Calculated properties

1. wurtzite GaN, sulfur dopant on a nitrogen site next to an iron dopant on a gallium site (SN–FeGa), charge 0, spin 2, about Cs symmetry, nucleus: Ga with 4 N at 1.91 to 1.97 Å, 3.23 Å from the atom with the most spin, mean of 2 alike: DD-PBE0 on HSE06 geometries (remark: the isotropic part lacks core polarization) isotropic hf interaction constant a of ⁶⁹Ga 12.1 MHz, dipolar hyperfine coupling T(⁶⁹Ga) (A∥ = A_iso + 2T) 0.85 MHz
2. gas-phase dissociation Mg(EtCp)(OH) → Mg(EtCp) + OH: PBE0-D3(BJ)//ωB97X-D3(BJ) (remark: not checked against measurements) D_0 4.44 eV
3. wurtzite Ga0.67Sc0.33N(0001) film sandwiched between Al-terminated RuAl(001) electrodes under short-circuit conditions, monodomain layer 8 cation planes thick, lower-fraction cation ordered into zigzag chains, abrupt junctions, RuAl (CsCl prototype) strained to be commensurate with the layer: LDA on r²SCAN+rVV10 geometries (remark: the same calculation in HSE06 missed its lab check) φ_Bn at the interface where P points from the electrode into the film 1.00 eV, electron barrier height for polarization directed toward the interface 0.84 eV, E_F − E_V at the interface that the polarisation points away from 2.09 eV, φ_Bp at the interface where P points from the film into the electrode 2.25 eV
4. CH2C(O)CHC adsorbed on Al-terminated Ni2Al3(10-11): optB88-vdW//rev-vdW-DF2 (remark: the same calculation in rev-vdW-DF2 missed its lab check) formation energy taking CH4(g), H2O(g) and H2(g) as reference states 2.42 eV
5. clean Ge(001)-(2×1), reaction GeH3C4H9(g) → GeH2C4H9* + H* (dissociative adsorption) at the two atoms of one dimer (bare Ge and bare Ge), in-plane supercell area 2.56 nm²: r²SCAN+rVV10 d_Ge-Ge (new bond, final state) 2.42 Å, new H-Ge bond length in the product 1.54 Å
6. α-cristobalite SiO2(101) with 4.9 single silanols per nm², band of the bend of OH bonded to Hf and Si (one mode per cell) at the reacting site before the step O-HfCl3* + O → O-HfOCl2* + Cl (earlier: HfCl4 binds at O-H and loses Cl as HCl), 1.6 nm² cell: DFT-PBEsol (remark: such values missed their lab check in r2SCAN+rVV10) wave number (harmonic) 1152 cm^-1
7. Si(OH)3–CH3 + HF2⁻(aq) (Si–C cleavage, low-k SiCOH cluster model), associative pathway, 4 additional explicit waters, etchant concentration 1 mol/L: PBE0-D3(BJ)/SMD//B3LYP-D4 (remark: this method missed its lab check) activation free energy at 25 °C (largest rise from the reactants or any earlier minimum) 154.6 kJ/mol, log10 of the per-bond transition state theory rate in s⁻¹ at 25 °C in 1 M etchant -14.3
8. alpha-Al2O3 in R-3c, lanthanum dopant on an aluminum site next to a hafnium dopant on an aluminum site (LaAl–HfAl), q = +1: DFT-r2SCAN (remark: such values missed their lab check, which had only other elements) initial-state contribution to the Al 2p XPS binding-energy shift from the pristine crystal, averaged over 2 atoms 3.1 Å from the defect centre 0.41 eV
9. amorphous In-Ga-Zn oxide (In:Ga:Zn = 2:3:1), O atom (neighbours Ga at 1.96 Å (which has 5 O), Zn at 2.06 Å (5 O), In at 2.11 Å (5 O), In at 2.32 Å (5 O); 2.42 Å from the defect) at an O vacancy (charge +2; the missing O was bonded to 2 In, 1 Ga and 1 Zn; nearest metals In at 2.1 Å, Ga at 2.2 Å, In at 2.3 Å, Zn at 2.6 Å and In at 3.2 Å), 1 eV broadening, energy scale calibrated to ZnO's measured peak: r²SCAN with half a core hole (remark: such values missed their lab check; a learned potential made the glass) O K-edge absorption threshold (taken at a cross-section of 0.25 Mb) 531.71 eV, normalized first moment of the O K-edge XAS spectrum over 528–548 eV 538.58 eV, energy of the 1st of 2 peaks in the oxygen K-edge X-ray absorption spectrum 535.2 eV, O K-edge NEXAFS peak energy (2nd peak out of 2) 545.4 eV
10. non-crystalline In-Ga oxide of metal composition In:Ga = 1:5, O atom (bonded to 1 In and 2 Ga at 1.84 to 2.13 Å), pristine, quenched model 6: HSE06 on r²SCAN geometries (remark: such values missed their lab check; a learned potential made the glass) C_Q(¹⁷O) 5.65 MHz
11. (110) face of bare niobium, ordered monolayer of the amine C8H19N (R-NH2 → RNH2*, R = octyl): r²SCAN+rVV10 on rev-vdW-DF2 geometries (remark: this kind of calculation missed its lab check) packing density with the lowest energy per molecule among 3.72, 4.34 and 5.21 3.72 molecules/nm²
12. Ni2Si in Pnma, dissolved Mn, rich limits set by the pure elements or spontaneous vacancies, ignoring other compounds: optB86b-vdW on r²SCAN geometries (remark: not checked against measurements) activation energy for interstitial diffusion at equilibrium under Ni-rich conditions, referenced to the most stable site 4.35 eV, activation energy for interstitial diffusion at equilibrium under Si-rich conditions, referenced to the most stable site 4.30 eV